DFT results

Q: What does r2SCAN+SOC give for the Pd2Ti (001) surface (I4/mmm) (slab thickness = 8.6 Å)?
A: The workfunction is 4.6 eV.

Q: What does r2SCAN+rVV10 give for Co2Sb2Sr (I4/mmm)?
A: The E_f is -0.4 eV per atom.